DFT results

| Crystal | Space group | Case | Theory | Remark | Result |
|---|---|---|---|---|---|
| PtNbGe | P21/m | neutral vacant Nb site (next to 5 Ge and 5 Pt), 36-atom cell, from the pure elements | PET-OMAD-S (machine-learned potential) | - | ΔEf 0.58 eV |
| NbZrHfN3 | P-6m2 | Ti substituting for Hf, 1 in 8 | MACE-MPA-0 (machine-learned potential) | - | energy of substitution 0.23 eV |
| AlB5N6 | C2 | Ga substituting for B (site 2 of 3), 1 in 20 | HSE06 hybrid DFT | doubtful: the cell isn't fully relaxed | energy of substitution 2.68 eV |
| TaLaCa2O6 | C2/m | (010) facet, 5.9 Å film | r2SCAN+D3(BJ)-ATM | - | γ_surf 1.10 J m⁻² |
| Sn4Ru | Ccce | (010) facet, 11.8 Å film | r2SCAN+rVV10 | - | computed E_gap 0.00 eV |
| Sc2InN | P63/mmc | (10-10) surface, 11.2 Å film | HSE06 hybrid DFT | - | E_vac − EF 3.16 eV |
| UNCl | P4/nmm | (100) surface, 11.4 Å film | PBEsol+SOC | - | magnetization M 0.54 Bohr magnetons per atom |
| Cu2SrO2 | I41/amd | Ag substituting for Cu, 1 in 12 | r2SCAN meta-GGA | - | lattice constant a 5.473 Å; c-axis lattice parameter 9.863 Å; average bond length at the dopant site (2 nearest neighbors) 2.091 Å; relative change in volume per atom 1.189 % |
| GaCr3Mg2S8 | R-3m | neutral vacant Mg site, 28-atom cell | PBEsol+DMFT | not the ground state | largest paramagnetic-state d-shell local moment at long times 3.127 Bohr magnetons; largest instantaneous d-shell magnetic moment 3.340 Bohr magnetons |
| AgSn2Sb3 | Cc | neutral Ag-on-Sn antisite (site 2 of 2), 36-atom cell, from the pure elements | DFT (PBEsol) | - | ΔEf 0.70 eV |
| Sn7Ir5 | I4mm | Pt substituting for Ir (9-fold site), 1 in 15 | DFT-LDA | - | density of electronic states g(E) within roughly 0.4 eV on either side of the Fermi level 0.377 states/eV per atom |
| Zn2Cd3Te3Se2 | Cm | - | r2SCAN meta-GGA | - | bulk elastic modulus 48 GPa |
| Al4Mg2Sr3 | C2/m | (010) facet, 4.8 Å film | vdW-DF3-opt1 | doubtful: it includes the strain energy of another functional's geometry | γ_surf 0.67 J m⁻² |
| chalcopyrite cadmium silicon diphosphide | - | (110) facet, 14.0 Å film | PET-OMAD-S (machine-learned potential) | - | γ_surf 0.81 J m⁻² |
| OsRb2F2Cl4 | C2/m | neutral F self-interstitial, 36-atom cell, from the pure elements | r2SCAN meta-GGA | - | ΔEf -0.64 eV |
| Cd2MgSeTe2 | P1 | S substituting for Se (next to 2 Cd and 2 Mg), 1 in 6 | B3LYP | - | computed largest Eg near the Fermi energy 2.151 eV; computed HOMO-LUMO energy gap ΔEHL 2.151 eV |
| Nb4Sr3O12 | Im-3 | Ta substituting for Nb, 1 in 8 | r2SCAN meta-GGA | - | density of electronic states g(E) within roughly 0.4 eV on either side of the Fermi level 0.180 states/eV per atom |
| Ba3Zn4Si4 | C2/m | Cd substituting for Zn (4-fold site), 1 in 12 | HSE06 hybrid DFT | - | density of electronic states g(E) within roughly 0.4 eV on either side of the Fermi level 0.228 states/eV per atom |
| CuZr4C2N | R-3m | neutral N antisite on the C site, 32-atom cell, from the pure elements | PET-OMat-S (machine-learned potential) | doubtful: the cells may differ in a second way, such as a distortion that only some of them made, so their differences needn't come from the stated change | ΔEf -1.79 eV |
| Al3RhS6 | R-3 | (11-20) facet, 6.0 Å film | HISS | - | VBM depth below vacuum 7.10 eV |
| AgPd8Fe2 | C2/m | (100) facet, 6.6 Å film | HSE12 | - | E_vac − EF 4.28 eV |
| copper aluminum dioxide | Cmcm | - | DFT (PBEsol) | - | effective mass of electrons 0.68 mₑ |
| Ni2ZrSi | P63/mmc | - | MACE-MPA-0 (machine-learned potential) | without LO-TO splitting | highest-frequency Γ mode without LO–TO splitting 349 cm^-1 |
| VMo3Se7Te | Cm | 2D sheet, 1 layer | r2SCAN+D3(BJ) | - | formation energy per atom -0.58 eV per atom |
| SnPb5Se6 | Amm2 | 2D sheet, 2 layers | HSE06 hybrid DFT | - | computed lowest direct band-gap energy E_dir 1.444 eV |
| Rb5AgAs2 | R-3m | Sn substituting for As, 1 in 8 | r2SCAN+D3(BJ) | - | cell spin magnetic moment 1 Bohr magnetons; largest local spin magnetic moment μ_spin 0.208 Bohr magnetons |
| CaP2N4 | Cc | Mo substituting for P (site 2 of 2), 1 in 8 | r2SCAN+D3(BJ) | - | cell spin magnetic moment 1 Bohr magnetons |
| Zn12Ru3Fe | Amm2 | - | HSE12s | - | computed E_gap 0.00 eV |
| Tl2FrCl3 | I4/mmm | - | r2SCAN meta-GGA | - | hole effective mass (harmonic mean over directions) 0.840 mₑ |
| ZnPd2Ta | P4/mmm | (110) facet, 4.0 Å film | mBEEF | - | density of electronic states g(E) within roughly 0.2 eV on either side of the Fermi level 0.744 states/eV per atom |
| Mg2GeSe4 | I-42m | - | DFT (PBEsol) | - | wavenumber of the lowest-lying optical phonon at the Brillouin zone centre (negative if imaginary) 59.89 cm^-1; average ε∞ 5.642; direction-averaged n(0) 2.375; optical birefringence (extraordinary minus ordinary) 0.024 |
| Al5RhZr | P4/mmm | - | DFT (PBEsol) | - | elastic stiffness coefficient c33 241.5 GPa; elastic stiffness coefficient c44 74.07 GPa; Poisson's ratio from the Hill-averaged bulk and shear moduli 0.241 |